According to r2SCAN+rVV10, the reaction HfCp(NMe2)3 → C11H22HfN3* + H* (by C-H scission; HfCp(NMe2)3 = (cyclopentadienyl)tris(dimethylamido)hafnium) at a full inhibitor layer of C6H6 (bound by C6H6 → C6H5* + ½ H2; 2.7 per nm²) on clean (110) facet of W (in-plane cell area 1.48 nm²) has a q_B(reacting W, TS) from Bader charge analysis of 0.23 e, a q_B(reacting C, TS) from Bader charge analysis of 0.59 e and a q_B(reacting H, TS) from Bader charge analysis of -0.33 e.